Formula	System	Functional	Remark	Spin-up minus spin-down s-electron count in the atomic PAW sphere [electrons]	p-orbital spin population in the atom's PAW sphere [electrons]	on-site d spin population (PAW sphere) [electrons]
amorphous InGaZnO4 of low density (5.24 g/cm³)	In atom (neighbours O at 2.05, 2.08, 2.11, 2.24 and 2.26 Å; nearest metal In at 2.99 Å; 4.43 Å from the defect) at an O vacancy holding one H (charge 0; as H on metal; the missing O was bonded to 2 In and 2 Zn; nearest metals In at 1.8 Å, In at 2.2 Å, Zn at 2.3 Å, Zn at 2.5 Å and Ga at 4.0 Å)	LAK on r²SCAN geometries	a learned potential made the glass; this form is never the stable one in HSE06	0.002	0.002	0.001